Calculations on a neutral Cd vacancy (next to 4 S) in ordered Cd₀.₅Zn₀.₅S₀.₇₅Te₀.₂₅ (space group No. 6) (32-site supercell) with DFT-r2SCAN yield an average nearest-neighbor outward relaxation at the defect site of -0.066 angstrom and a largest atomic shift in the host crystal of 0.167 angstrom. Calculations on SrTl₂SnCl₆ (space group No. 146) with GW (G₀W₀@r2SCAN) yield a theoretical widest band gap in the vicinity of the Fermi level of 5.186 eV and a theoretical electronic gap between occupied and empty levels of 5.186 eV. Calculations on a (101̄0) slab of CoPt₅ (space group No. 189) (8.2 Å thin film) with DFT-HSE06 yield a density of states within about 0.2 eV of the Fermi energy of 0.415 states/eV per atom, a spin polarization around the Fermi energy of -50.63 % and a largest atomic spin magnetic moment of 2.579 μ_B. With DFT-HSE06, we obtain for Sn incorporated on the Al sublattice (next to 4 Al and 8 Pt) in Pt₄CuAl₃ (space group No. 12) (1 out of 12) an energy of substitution of 2.54 eV. Calculations on a (112̄0) slab of RhAuSn₂ (space group No. 164) (10.4 Å thin film) with vdW-DF3-opt2 yield a density of states within about 0.2 eV of the Fermi energy of 0.495 states/eV per atom. Calculations on ordered ScIn₀.₅Ga₂Al₀.₅As₄ (space group No. 6) with M06-HF yield a theoretical electronic band gap of 5.74 eV. Calculations on a neutral As vacancy in a sheet of Sb₃AsS₆ (40-site supercell) with MS-B86bl (remark: doubtful) yield a work function Φ of 5.10 eV. With sX-LDA, we obtain for Be₂Zn₃Se₅ (space group No. 160) a theoretical electronic band gap of 2.81 eV. Calculations on ordered Zr₀.₄Ti₀.₆C (space group No. 71) with BEEF-vdW yield a density of states within about 0.4 eV of the Fermi energy of 0.168 states/eV per atom. Calculations on a (010) slab of Ge₉C (roughly 8 angstroms thick) with DFT (LDA) yield an E_vac − E_CBM of 4.64 eV. Calculations on a sheet of MnS2 (space group R-3m) (4 layers) with DFT (LDA) yield a work function Φ of 5.87 eV. With DFT (LDA), we obtain for neutral Ti on the In site in Ti₄ZnInO₂ (space group No. 187) (32-site supercell) a density of states within about 0.4 eV of the Fermi energy of 0.643 states/eV per atom.